{"compound": "splitting of Rh(CH2CHCH2)(CO)* into co-products Rh(CO)* and CH2CHCH2* on the (100) face of rhodium", "method": "harmonic transition-state theory on rev-vdW-DF2", "remark": "this method missed its lab check on barriers", "decadic logarithm of the forward rate coefficient in s⁻¹ at 200 °C": 10.7, "decadic logarithm of the forward rate coefficient in s⁻¹ at 300 °C": 11.1, "decadic logarithm of the forward rate coefficient in s⁻¹ at 400 °C": 11.3, "log10(k_rev/s⁻¹) at 300 °C, per site at unit coverages": 11.3}
{"compound": "formation of SiH2Cl* and H* from SiH3Cl* on the Ni/Si-terminated NiSi(111) slab with CH2CHCH2 preadsorbed at a surface density of 1.7 nm⁻²", "system": "1.16 nm² surface supercell", "method": "harmonic transition-state theory on RPBE//rev-vdW-DF2", "remark": "the barrier may be too low, as DFT didn't follow the whole path; the reactant is unbound in this method, so this means little", "decadic logarithm of the forward rate coefficient in s⁻¹ at 200 °C": 12.9, "decadic logarithm of the forward rate coefficient in s⁻¹ at 300 °C": 12.9, "decadic logarithm of the forward rate coefficient in s⁻¹ at 400 °C": 13.0}
{"compound": "reaction C2* → 2 C* on Mo/Si-terminated tetragonal MoSi2(110)", "method": "harmonic transition-state theory on rev-vdW-DF2", "remark": "this method missed its lab check on barriers; a much lower path may exist", "decadic logarithm of the forward rate coefficient in s⁻¹ at 200 °C": -9.7, "decadic logarithm of the forward rate coefficient in s⁻¹ at 300 °C": -5.7, "decadic logarithm of the forward rate coefficient in s⁻¹ at 400 °C": -2.9, "log10(k_rev/s⁻¹) at 300 °C, per site at unit coverages": -8.6}
{"compound": "elementary step *CH3CH2I → *CH3CHI + *H on Ir(111) in the presence of 1.9 adsorbed MeCp per nm²", "system": "1.61 nm² surface supercell", "method": "harmonic transition-state theory on RPBE//rev-vdW-DF2", "remark": "the barrier may be too high, as the path starts above the reactants' lowest state; the reactant is unbound in this method, so this means little", "decadic logarithm of the forward rate coefficient in s⁻¹ at 200 °C": -1.4, "decadic logarithm of the forward rate coefficient in s⁻¹ at 300 °C": 1.0, "decadic logarithm of the forward rate coefficient in s⁻¹ at 400 °C": 2.7}
{"compound": "reaction MoCp2Cl2* → MoCpCl2* + (Cp)* on Mo(110) precovered with 3.4 C2H5 per nm²", "system": "1.75 nm² surface supercell", "method": "harmonic transition-state theory on optB88-vdW//rev-vdW-DF2", "remark": "the same calculation in rev-vdW-DF2 missed its lab check on clean surfaces' barriers; an adsorbed state may be short-lived; it may split as it lands; only an estimate, as no saddle converged; may be too fast, as any rise to the separated fragments isn't counted", "decadic logarithm of the forward rate coefficient in s⁻¹ at 200 °C": 5.1, "decadic logarithm of the forward rate coefficient in s⁻¹ at 300 °C": 6.6, "decadic logarithm of the forward rate coefficient in s⁻¹ at 400 °C": 7.7}
{"compound": "the reaction Rh(Cp)* → Rh(cyclo[CCHCHCHCH])* + H* on Al/Rh-terminated RhAl(110) precovered with 2.0 Al(CH3) per nm²", "system": "1.01 nm² cell", "method": "harmonic transition-state theory on rev-vdW-DF2", "remark": "this method missed its lab check on clean surfaces' barriers", "decadic logarithm of the forward rate coefficient in s⁻¹ at 200 °C": 2.4, "decadic logarithm of the forward rate coefficient in s⁻¹ at 300 °C": 4.3, "decadic logarithm of the forward rate coefficient in s⁻¹ at 400 °C": 5.5}
{"compound": "AlI4* → AlI3* + I* on the Al-terminated D0₂₃ ZrAl3(110) surface", "method": "harmonic transition-state theory on r2SCAN+rVV10//rev-vdW-DF2", "remark": "the same calculation in rev-vdW-DF2 missed its lab check on barriers; no saddle, as the path falls straight to the products", "decadic logarithm of the forward rate coefficient in s⁻¹ at 200 °C": 10.7, "decadic logarithm of the forward rate coefficient in s⁻¹ at 300 °C": 11.1, "decadic logarithm of the forward rate coefficient in s⁻¹ at 400 °C": 11.3, "log10(k_rev/s⁻¹) at 300 °C, per site at unit coverages": -0.9}
{"compound": "elementary reaction CH3NC(CH3)NCH2* → CH3NC(CH3)N* + CH2* on the Sc–Si termination of ScSi(010) (indices for a cell with c < a < b)", "method": "harmonic transition-state theory on RPBE//rev-vdW-DF2", "decadic logarithm of the forward rate coefficient in s⁻¹ at 200 °C": 0.7, "decadic logarithm of the forward rate coefficient in s⁻¹ at 300 °C": 3.0, "decadic logarithm of the forward rate coefficient in s⁻¹ at 400 °C": 4.7, "log10(k_rev/s⁻¹) at 300 °C, per site at unit coverages": -0.4, "log10 of the reaction probability per gas-surface collision at 300 °C": 0.0}
{"compound": "reaction HfH(NH2)CpCl2* → Hf(NH2)CpCl2* + H* on Hf/N-terminated HfN(100)", "method": "harmonic transition-state theory on optB88-vdW//rev-vdW-DF2", "remark": "the same calculation in rev-vdW-DF2 missed its lab check on barriers", "decadic logarithm of the forward rate coefficient in s⁻¹ at 200 °C": 3.7, "decadic logarithm of the forward rate coefficient in s⁻¹ at 300 °C": 5.3, "decadic logarithm of the forward rate coefficient in s⁻¹ at 400 °C": 6.4, "log10(k_rev/s⁻¹) at 300 °C, per site at unit coverages": 7.3}
{"compound": "the reaction BH2N(C(CH3)(NCH3))(CH3)* → Me-amd* + BH2* on Co(0001)", "system": "Me-amd: N,N'-dimethylacetamidinate", "method": "harmonic transition-state theory on rev-vdW-DF2", "remark": "this method missed its lab check on barriers; a lower, chelated state may have been missed", "decadic logarithm of the forward rate coefficient in s⁻¹ at 200 °C": 5.0, "decadic logarithm of the forward rate coefficient in s⁻¹ at 300 °C": 6.6, "decadic logarithm of the forward rate coefficient in s⁻¹ at 400 °C": 7.7}
{"compound": "the reaction TiCpCl3* + SiCl3* → TiCpCl2* + SiCl4* on Si/Ti-terminated Ti5Si3(0001)", "method": "harmonic transition-state theory on rev-vdW-DF2", "remark": "this method missed its lab check on barriers; the program warned about an electronic state; close to its periodic image, so may depend on the cell's size; only an estimate, as no saddle converged", "lg(kf/s⁻¹) at 200 °C, site-normalised, unit coverages": -5.5, "lg(kf/s⁻¹) at 300 °C, site-normalised, unit coverages": -2.1, "lg(kf/s⁻¹) at 400 °C, site-normalised, unit coverages": 0.3}
{"compound": "the reaction RuCl2(CO)3* → RuCl2(CO)2* + CO* on Ru(0001) precovered with 7.9 NH per nm²", "system": "1.02 nm² cell", "method": "harmonic transition-state theory on RPBE//rev-vdW-DF2", "remark": "the layer rearranges into a higher form than its reference, and a lower one may exist; the barrier may be too high, as the path starts above the reactants' lowest state; may be too fast, as any rise to the separated fragments isn't counted", "decadic logarithm of the forward rate coefficient in s⁻¹ at 200 °C": 7.8, "decadic logarithm of the forward rate coefficient in s⁻¹ at 300 °C": 8.7, "decadic logarithm of the forward rate coefficient in s⁻¹ at 400 °C": 9.3}
{"compound": "the reaction Al(N(CH3)2)Cl* → AlCl* + N(CH3)2* on Al/Cu-terminated θ-CuAl2(101)", "method": "harmonic transition-state theory on optB88-vdW//rev-vdW-DF2", "remark": "the same calculation in rev-vdW-DF2 missed its lab check on barriers", "decadic logarithm of the forward rate coefficient in s⁻¹ at 200 °C": 5.8, "decadic logarithm of the forward rate coefficient in s⁻¹ at 300 °C": 7.1, "decadic logarithm of the forward rate coefficient in s⁻¹ at 400 °C": 8.1, "log10(k_rev/s⁻¹) at 300 °C, per site at unit coverages": 9.0}
{"compound": "reaction NiCl2* → NiCl* + Cl* on Ni-terminated δ-Ni2Si(100) (axes b < a < c) precovered with 3.8 N(CH3)2 per nm²", "system": "1.05 nm² surface supercell", "method": "harmonic transition-state theory on optB88-vdW//rev-vdW-DF2", "remark": "the same calculation in rev-vdW-DF2 missed its lab check on clean surfaces' barriers; the surface itself rearranges; the layer rearranges into a higher form than its reference, and a lower one may exist", "decadic logarithm of the forward rate coefficient in s⁻¹ at 200 °C": 12.0, "decadic logarithm of the forward rate coefficient in s⁻¹ at 300 °C": 12.2, "decadic logarithm of the forward rate coefficient in s⁻¹ at 400 °C": 12.3, "log10 of the unblocked reaction probability per gas-surface encounter at 300 °C (no blocking by the layer)": 0.0}
{"compound": "*Al(CH3)3Cl → *Al(CH3)3 + *Cl over Ni(111)", "method": "harmonic transition-state theory on optB88-vdW//rev-vdW-DF2", "remark": "the same calculation in rev-vdW-DF2 missed its lab check on barriers; a bond is so stretched that an adsorbate may be little more than its pieces; further bonds break past the saddle", "decadic logarithm of the forward rate coefficient in s⁻¹ at 200 °C": 10.5, "decadic logarithm of the forward rate coefficient in s⁻¹ at 300 °C": 10.9, "decadic logarithm of the forward rate coefficient in s⁻¹ at 400 °C": 11.2}
{"compound": "Ni(CH2CHCH2)(ads) → Ni(CH2CHCH)(ads) + H(ads) on Al-terminated NiAl(100)", "method": "harmonic transition-state theory on r2SCAN+rVV10//rev-vdW-DF2", "remark": "the same calculation in rev-vdW-DF2 missed its lab check on barriers", "decadic logarithm of the forward rate coefficient in s⁻¹ at 200 °C": 5.0, "decadic logarithm of the forward rate coefficient in s⁻¹ at 300 °C": 6.4, "decadic logarithm of the forward rate coefficient in s⁻¹ at 400 °C": 7.4, "log10(k_rev/s⁻¹) at 300 °C, per site at unit coverages": 5.2}